Computed values

We ran GGA-PBEsol on Pt5Ni4Ag (No. 123) and found that its volume is 13 Å³ per atom.

We ran MACE-MPA-0 (machine-learned potential) on Lu4Sc2RhO12 (No. 1) and found that its volume is 12 Å³ per atom.